DFT results

BaBe2(BO3)2 [Fddd]; an optimally tuned hybrid with spin-orbit coupling; computed energy band gap: 9.15 eV
MgHgCd2Se4 [I-42m]; DD-r2SCANH with spin-orbit coupling; computed energy band gap: 1.84 eV
Ag16Mg8Ga7AlF56 [C2/m]; HSE06; computed energy band gap: 3.83 eV
Cu8Sn3GeS12 [P1]; B3LYP; computed energy band gap: 1.02 eV
PbMgO3 [R-3]; HSE06; computed energy band gap: 2.40 eV
Zn32Ta15AsO72 [P3]; HSE06; computed energy band gap: 4.75 eV
Zr7Ta8CrC16 [P-1]; PBEsol; computed energy band gap: 0.00 eV
Ag2HgSiTe4 [I-42m]; r2SCAN+rVV10; computed energy band gap: 0.23 eV